Computed values

Within RPBE//r2SCAN+rVV10, the etch step (*O)3HfF + HF(g) → (*O)2HfF2···*OH (HF adding across the Hf-O back bond; Hf in place of the reacting Si atom) on α-cristobalite SiO₂(101) slab terminated by 4.9 single Si–OH groups per nm² of surface (1.63 nm² cell) (remark: r2SCAN+rVV10 missed its lab check on barriers; a lower path may exist) is found to have an activation barrier (from the adsorbed state) of 0.32 eV, a transition-state energy (relative to the separated reactants) of -0.04 eV and a reverse barrier of 0.36 eV.